First-principles data

hexagonal YGaO3 (P63cm), Mn-on-Ga substitution, 1/6 substitution by r²SCAN -> net spin magnetic moment per cell 4 μB, maximum atom-resolved spin moment 3.377 μB
cubic Mn3Ga (Pm-3m) by GGA-PBEsol -> calculated E_gap 0.0 eV; vs experiment: Mn3Ga (tetragonal DO22, I4/mmm): band gap = 0 eV (a metal, no gap)
monoclinic HfNbTi2C4 (Cm), (010) surface, 7.8 Å thick by GGA-PBEsol -> γ_surf 3.7 J/m2
monoclinic Al2B5N7 (Cm) by HSE -> calculated maximum bandgap in the neighbourhood of the Fermi energy 3.056 eV, calculated energy of the lowest unoccupied state relative to the highest occupied state 3.056 eV
tetragonal RbF2 (I4/mmm), O-on-F substitution, 1/16 substitution by GGA-PBEsol -> substitutional energy 1.5 eV
Rh2Co, (0001) film, about 13 Å thick ({111} on the underlying cubic axes), with Ir for the outermost Rh by GGA-PBEsol -> electron work function 5.7 eV
Sn7Si9 (Cm), neutral Sn vacancy (site 5 of 7), 48-atom cell, Si-rich by PET-OMat-S (machine-learned potential) (remark: doubtful: a label or description may not fit the structure that was computed) -> formation enthalpy 0.3 eV
tetragonal Mg2Sc2Au2AgZn (P-4m2), neutral antisite Zn on the Ag sublattice, supercell of 32 atoms by GGA-PBEsol -> DOS within ~0.4 eV of EF 0.510 states/eV per atom
orthorhombic La2PtAuZn4 (Amm2) by r2SCAN+SOC -> DOS within ~0.4 eV of EF 0.527 states/eV per atom
infinite-layer SrCuO2 (P4/mmm), Cr substituting for Cu, 1 in 8 by GGA-PBEsol (remark: doubtful) -> substitutional energy -1.8 eV
monoclinic Ag2Al (P21/m), (010) surface, 10.4 Å thick by r2SCAN+SOC (remark: doubtful) -> DOS within ~0.2 eV of EF 0.262 states/eV per atom
KNa2Sb, (110)-cut slab, thickness t ≈ 8 Å by HISS+SOC -> electron affinity 2.7 eV
tetragonal EuFCl (P4/nmm), (100) surface, 4.0 Å thick by r²SCAN -> maximum atom-resolved spin moment 6.823 μB
tetragonal Sr2IrCu3Ga4 (P-4m2), neutral Ir interstitial, 30-atom cell, chemical potentials of the pure elements by GGA-PBEsol -> formation enthalpy 0.9 eV
hexagonal RbPbAs (P63mc), Ga-on-Pb substitution, 1/8 substitution by r²SCAN -> lattice constant a 4.365 Å, cell length c 12.97 Å, mean distance between the dopant and its 3 nearest neighbours 2.439 Å, volume change per atom 0.123 %
RuPt2CuAl8 (P422), neutral Ru-on-Pt antisite (next to 8 Al and 2 Cu), 24-atom cell, from the pure elements by LAK (remark: doubtful: it includes the strain energy of another functional's geometry) -> formation enthalpy 0.8 eV